{"compound": "Al4Mn3O12Y", "space_group": "Im-3", "system": "Pb_{Mn}, 1 in 6", "method": "mTASK", "remark": "not the ground state", "largest local magnetic moment (spin contribution) [μB]": 4.036}
{"compound": "Cd2Pb2Se5Sn", "space_group": "R-3m", "system": "(11-20) facet, 4.2 Å film", "method": "GGA-PBEsol", "E_vac − E_CBM [eV]": 3.57}